Computed values

formula & case & method & remark & Zn 1s binding energy shift in the initial-state approximation, relative to the Zn mean in the pristine film [eV] & defect-induced initial-state shift in the Zn 1s binding energy of the same atom [eV] \\
\hline
In-Zn-O in the amorphous phase (In:Zn at. ratio 1:3) & Zn atom (bonded to 4 O; 2.57 Å from the defect) at an O vacancy holding two H (charge +2; as one H on metal and a hydroxyl; the missing O was bonded to 4 Zn; nearest metals Zn at 1.9 Å, Zn at 1.9 Å, Zn at 2.1 Å, Zn at 3.2 Å and Zn at 3.4 Å) & r2SCAN & not checked against measurements; a learned potential made the glass; without the cell's charged background, about 0.2 eV higher per unit of positive charge; with the core hole its sign may differ & 0.27 & 0.76 \\